| formula | case | functional | remark | segregation energy from the film's middle (negative if favorable) [eV per Be] |
|---|---|---|---|---|
| free-standing Hf0.5Zr0.5O2 slab (parent phase: monoclinic P21/c, orientation: (-111), cation layers: 6) | Hf–Zr alternating planes, no adsorbates, 1 Be_Hf + 1 V_O / 44 Å², dopants in the outermost cation layer | LDA on r2SCAN+rVV10 geometries | the same calculation in r2SCAN+rVV10 missed its lab check | -2.067 |